DFT results

Formula; Symmetry; System; Functional; Total energy relative to the non-spin-polarised solution (per cell of 4 atoms) [eV]
platinum dialuminide; Fm-3m, cubic; free-standing wire, 0.46 nm across and running along [110],, periodic Al3Pt cell of 4 atoms, competing spin-polarized solution, site moments reaching 0.04 μ_B and adding up to 0.1 μ_B per cell; DFT-r2SCAN; -0.003